Calculated properties

| compound | space group | system | method | remark | result | observed |
|---|---|---|---|---|---|---|
| W3Co2Al3 | P-62m | - | hybrid DFT (HSE06) | - | c33 479.1 GPa; c44 95.66 GPa; Poisson's ratio from the Hill-averaged bulk and shear moduli 0.344; v_L (polycrystal) 5.353 km/s; polycrystalline transverse sound velocity 2.611 km/s; Debye temperature from elastic constants 361.2 K | - |
| UPb2P2O10 | C2/m | - | DFT (PBEsol) | - | E_form -2.3 eV atom⁻¹ | - |
| In7GaSe4S4 | P3m1 | - | r2SCAN+D4 | - | theoretical minimum direct band gap 1.054 eV | - |
| Ga3BN3P | Cm | at 6 GPa | DFT (r2SCAN) | - | longest center-to-vertex distance in the P coordination polyhedron 1.920 angstrom; relative volume variation -3.552 % | - |
| ordered Sc3Bi2Se0.5S0.5 | C2 | - | PET-MAD-S 1.6 (machine-learned potential) | - | incompressibility 65 GPa | - |
| Zn2P2O7 | P2_1/c | - | DFT (r2SCAN) | - | E_form -2.2 eV atom⁻¹ | Zn2P2O7 (C2/c): formation enthalpy = -600 kcal/mol (single crystal, 298.15 K) |
| AlCoRuTa | Pmmm | - | MACE-MPA-0 (machine-learned potential) | - | V/N 14 Å^3/atom | - |
| SbInF6 | R-3 | - | DFT (LDA) | doubtful: it relaxed to a cell whose proportions differ from the given one's by over 8% | V/N 14 Å^3/atom | - |
| ordered Mg0.2Hg0.8S0.2Te0.8 | I-4m2 | - | SevenNet-l3i5 (machine-learned potential) | without LO-TO splitting | top zone-centre optical mode 238 1/cm | - |
| MgP2O6 | P-31m | cell parameters taken from MgAs2O6 | rSCAN | - | theoretical minimum direct band gap 4.598 eV | - |
| Al2Ga5As3Sb4 | R3m | - | DFT (r2SCAN) | - | cell length a 4.216 angstrom; c 72.18 angstrom; calculated density 4.996 g/cm³; mean distance to the closest neighbouring atom 2.533 angstrom | - |
| C46H26Br6N8O12 | P-1 | 3 GPa | r2SCAN0 | - | theoretical bandgap 3.0 eV | - |
| PdO2F5 | P1 | uniaxial [001] strain of +2.4% | PBEsol+DMFT | - | largest paramagnetic-state d-shell local moment at long times 0.037 μ_B; largest instantaneous d-shell magnetic moment 1.021 μ_B; quasiparticle mass enhancement 1.003 | - |
| BiAu2Sr2 | Immm | - | HSEsol | doubtful | E − E(Cmmm) 56.36 meV/atom | - |
| V4MgCaO10 | Amm2 | - | hybrid DFT (HSE06) | - | E_form -2.8 eV atom⁻¹ | - |
| PbGeSi | P-3m1 | - | hybrid DFT (HSE06) | - | theoretical bandgap 0.0 eV | - |